Computed values

With r2SCAN-L, we obtain for a neutral C vacancy (next to 1 Nb, 1 Ta and 4 Ti) in Ti2TaNbC4 (space group I4/mmm) (32-atom cell) a density of states within about 0.4 eV of the Fermi level of 0.321 states/eV per atom.